According to LAK ΔSCF on r2SCAN geometries, an O atom (bonded to 1 Ti at 1.98 Å and 2 Hf at 2.02 to 2.06 Å; 4.1 Å from the defect's centre; 2.0 Å into the amorphous HfO2 from the electrode's outer plane) at O on C's site (2.0 Å into the electrode from the electrode's outer plane) in a stack of amorphous HfO2 between Ti3AlC(001) electrodes (remark: atoms' shifts narrowly missed their lab check; one small model of the interface; the stack's own moments are left out; the oxide's binding energies are probably too high) has an O 1s CEBE (zero at E_F, scale calibrated to one measured line) of 530.86 eV.

At the r2SCAN ΔSCF on r2SCAN+rVV10 geometries level, a surface O atom (bonded to H and 3 Zn; 1.7 Å below the adsorbate-free surface's top heavy atom) beside reacted HF (split into F (on Zn) and H (on O)) on fluorinated ZnO(10-10) surface of wurtzite, 11.9 F per nm² (coverage 0.75 per nm²) (remark: its lab check passed, but had no case like this; the surface is metastable, as it has a lower form; other products may be lower) shows an O 1s BE (vs. E_vac of the adsorbate-free surface, one-point calibration to experiment) of 539.63 eV, a ΔE_B(O 1s) relative to the substrate line of 2.46 eV, an O 1s core-level shift excluding final-state screening, relative to the same line of the substrate of 1.27 eV and a relaxation contribution to the O 1s chemical shift with respect to the substrate peak of 1.19 eV.

At the r2SCAN ΔSCF on r2SCAN+rVV10 geometries level, an O atom (in a molecule with no bond to the surface; bonded to C; accepting 2 H bonds from O) of intact adsorbed 2,2,6,6-tetramethyl-3,5-heptanedione (enol) on TMS-functionalized α-cristobalite SiO2(101) with 2.4 O-TMS and 2.4 OH per nm² (coverage 0.61 per nm²) (remark: its lab check passed, but had no case like this; one of several forms of this termination) shows an O 1s BE (vs. E_vac of the adsorbate-free surface, one-point calibration to experiment) of 536.98 eV, a ΔE_B(O 1s) relative to the substrate line of -0.29 eV, an O 1s core-level shift excluding final-state screening, relative to the same line of the substrate of 0.46 eV and a relaxation contribution to the O 1s chemical shift with respect to the substrate peak of -0.75 eV.

According to HSE06 ΔSCF on r2SCAN+rVV10 geometries, a surface O atom (bonded to 2 Ti, and to Si of the adsorbate; 0.1 Å above the adsorbate-free surface's top heavy atom) beside reacted SiMe3Cl (split into C3H9Si (on O) and Cl (on Ti)) on clean rutile TiO2(110) (coverage 0.87 per nm²) (remark: its lab check passed, but had no case like this; other products may be lower) has an O 1s BE (vs. E_vac of the adsorbate-free surface, one-point calibration to experiment) of 536.49 eV and a ΔE_B(O 1s) relative to the substrate line of 0.34 eV.

According to HSE06 ΔSCF on r2SCAN+rVV10 geometries, a surface O atom (bonded to Zr, and to Zr of the adsorbate; accepting an H bond from O; 0.4 Å above the adsorbate-free surface's top heavy atom) beside the adsorbed product of the step O-Zr(NMe2)3* → O-Zr(NMe2)(NMeCH2)* + HNMe2 (earlier: Zr(NMe2)4 binds at O-H and loses NMe2 as HNMe2) on hydroxylated monoclinic ZrO2(-111) surface (4.5 bridging OH/nm²) (coverage 0.75 per nm²) (remark: its lab check passed, but had no case like this; the product may have lower forms) has an O 1s BE (vs. E_vac of the adsorbate-free surface, one-point calibration to experiment) of 534.34 eV and a ΔE_B(O 1s) relative to the substrate line of -0.29 eV.

At the PBEsol ΔSCF on r2SCAN+rVV10 geometries level, an O atom (bonded to Si and Ge of the surface) of reacted RuO4 (split into O2Ru (on Ge and Si), O (on Ge and Si) and O (on Si)) on (100)-oriented Si0.5Ge0.5 in the 2×1 dimer reconstruction with one chemisorbed Cl at every dimer atom (coverage 0.82 per nm²) (remark: its lab check passed, but had no case like this; one random arrangement of the alloy; other products may be lower) shows an O 1s BE (vs. E_vac of the adsorbate-free surface, one-point calibration to experiment) of 536.55 eV.

At the r2SCAN ΔSCF on r2SCAN+rVV10 geometries level, an O atom (in C3H8AlO2; bonded to C and Al; accepting an H bond from O) of the adsorbed product of the step O-AlMe(OiPr)* + H2O → O-Al(OH)(OiPr)* + CH4 (earlier: AlMe2(OiPr) monomer binds at O-H and loses Me as CH4) on amorphous Ta2O5 with 4.7 OH groups/nm² (coverage 0.79 per nm²) (remark: its lab check passed, but had no case like this; one small patch, and a learned potential made the glass; the surface is metastable, as it has a lower form; the product may have lower forms) shows an O 1s BE (vs. E_vac of the adsorbate-free surface, one-point calibration to experiment) of 535.72 eV, a ΔE_B(O 1s) relative to the substrate line of 0.49 eV, an O 1s core-level shift excluding final-state screening, relative to the same line of the substrate of -0.92 eV and a relaxation contribution to the O 1s chemical shift with respect to the substrate peak of 1.41 eV.

At the HSE06 ΔSCF on r2SCAN+rVV10 geometries level, a surface O atom (bonded to H and 2 Hf; donating an H bond to F; 0.4 Å below the adsorbate-free surface's top heavy atom) beside reacted MoF6 (split into F5Mo (on O) and F (on Hf)) on amino-functionalized (001) facet of monoclinic-phase HfO2, carrying 3.8 NH2 bridges and 3.8 OH bridges per nm² (coverage 0.95 per nm²) (remark: its lab check passed, but had no case like this; the surface is metastable, as it has a lower form; other products may be lower) shows an O 1s BE (vs. E_vac of the adsorbate-free surface, one-point calibration to experiment) of 536.19 eV and a ΔE_B(O 1s) relative to the substrate line of 1.49 eV.